| Compound | System | Functional | Remark | Result |
|---|---|---|---|---|
| aminated m-HfO₂(001) with 3.8 bridging NH₂/nm² and 3.8 bridging OH/nm² | HfCl4 adsorbed on a full inhibitor layer of butanethiol (bound by BuSH + NH2* → C4H9S* + NH3; 3.8 per nm²), less one molecule per cell,, 1.06 nm² periodic slab, gas held at 10 Pa | transition-state theory on optB88-vdW//r2SCAN+rVV10 | not checked against measurements; the slab has a lower form; with estimated vibrations | log10 of the equilibrium fractional coverage by the intact molecule at 250 °C, ignoring reactions 0.0 |
| clean (010) surface of orthorhombic NiSi (Pnma, b < a and b < c) | MoO2Cl2 adsorbed on a full inhibitor layer of aniline (bound by aniline → C6H6N* + H*; 2.7 per nm²), less one molecule per cell,, 1.13 nm² periodic slab, gas held at 10 Pa | transition-state theory on rev-vdW-DF2//r2SCAN+rVV10 | not checked against measurements; the slab has a lower form; with estimated vibrations | log10 of the equilibrium fractional coverage by the intact molecule at 400 °C, ignoring reactions 0.0 |
| Co native oxide surface model: wurtzite CoO(0001), 5.7 OH/nm², all bridging | tricarbonyl(trimethylenemethane)ruthenium adsorbed on a full inhibitor layer of butylphosphonic acid (bound by BuPO3H2 → PC4H10O3* + H*; 2.8 per nm²), less one molecule per cell,, 1.40 nm² periodic slab, gas held at 10 Pa | transition-state theory on rev-vdW-DF2//r2SCAN+rVV10 | not checked against measurements; this method nearly closes the oxide's gap; with estimated vibrations | log10 of the equilibrium fractional coverage by the intact molecule at 250 °C, ignoring reactions -6.4 |
| pristine Ru(0001) | bis(cyclopentadienyl)cobalt adsorbed on a full inhibitor layer of acetic acid (bound by AcOH → C2H3O2* + ½ H2; 7.6 per nm²), less one molecule per cell,, 1.57 nm² periodic slab, gas held at 10 Pa | transition-state theory on r2SCAN+rVV10 | not checked against measurements; with estimated vibrations | log10 of the equilibrium fractional coverage by the intact molecule at 250 °C, ignoring reactions -9.0 |
| pristine Cu(111) | tricarbonyl(trimethylenemethane)ruthenium adsorbed on a full inhibitor layer of butanoic acid (bound by nPrCOOH → C4H7O2* + ½ H2; 6.1 per nm²), 1.48 nm² periodic slab, gas held at 10 Pa | transition-state theory on optB88-vdW//r2SCAN+rVV10 | not checked against measurements; with estimated vibrations | log10 of the equilibrium fractional coverage by the intact molecule at 250 °C, ignoring reactions -9.3 |
| amorphous SiO₂ with 4.1 OH per 100 Å² of surface | (1,3-cyclohexadiene)(methylcyclopentadienyl)iridium adsorbed on a full inhibitor layer of (dimethylamino)trimethylsilane (bound by SiMe3(NMe2) + H* → SiC3H9* + C2H7N; 2.8 per nm²), less one molecule per cell,, 1.45 nm² periodic slab, gas held at 10 Pa | transition-state theory on HSE06-D3(BJ)//r2SCAN+rVV10 | not checked against measurements; one patch of a glass that a learned potential made; the slab has a lower form; with estimated vibrations | log10 of the equilibrium fractional coverage by the intact molecule at 250 °C, ignoring reactions -7.7 |
| pristine W(110) | Mo(CO)6 adsorbed on a full inhibitor layer of aniline (bound by aniline → C6H6N* + ½ H2; 2.7 per nm²), 1.48 nm² periodic slab, gas held at 10 Pa | transition-state theory on r2SCAN+rVV10 | not checked against measurements; with estimated vibrations | log10 of the equilibrium fractional coverage by the intact molecule at 250 °C, ignoring reactions -7.3 |
| bare TiN(100) | tricarbonyl(trimethylenemethane)ruthenium adsorbed on a full inhibitor layer of methanesulfonic acid (bound by MeSO3H → CH3SO3* + ½ H2; 5.6 per nm²), less one molecule per cell,, 1.78 nm² cell, gas at 10 Pa | transition-state theory on rev-vdW-DF2//r2SCAN+rVV10 | not checked against measurements; its electronic state is in doubt; with estimated vibrations | log10 of the equilibrium fractional coverage by the intact molecule at 250 °C, ignoring reactions -8.1 |